DFT results

At the ωB97X-D3(BJ) level, the activated complex through which N2H4 oxidatively adds to Pt(CH2CHCH2)2 in the gas phase to yield Pt(CH2CHCH2)2(NH2)2 (on the singlet potential energy surface) (remark: spin-contaminated) shows a N-N distance (breaking bond) of 2.03 Å, a N-N Mayer bond order (breaking bond) of 0.57, a Pt-N distance (shorter forming bond) of 2.02 Å, a Pt-N Mayer bond order (shorter forming bond) of 0.68, a Pt-N distance (longer forming bond) of 2.23 Å and a Pt-N Mayer bond order (longer forming bond) of 0.50.